Calculated properties

With r²SCAN+rVV10, we obtain for a gain peak (mostly the symmetric Si-H stretch of SiH2 bonded to Cl and Si) in the infrared difference spectrum (after less before, reacting groups only, field normal to the surface, 20 cm-1 line width) of the step SiH2Cl2(g) → SiH2Cl* + Cl* (at the two atoms of one dimer (bare Si and bare Si)) on otherwise H-covered Si(001)-2×1 (2.4 nm² cell) (remark: not checked against measurements; this method's intensities are noisy on Si and Ge, and weak ones by twofold or more; the product may have lower forms) an IR intensity gain per cell, expressed as a single line of equal peak height of 5.1 km/mol.